Calculated properties

InTl2Rb3Cl6 [#12] by HSE06 → computed band gap 3.8 eV
AgTmTe2 [#113] by HSE06 (remark: 4f levels left out) → computed band gap 1.4 eV
C13H16N2O3 [#2] by HSE06 → computed band gap 4.1 eV
Ag2La2O2TeSe [#99] by HSE06 → computed band gap 2.0 eV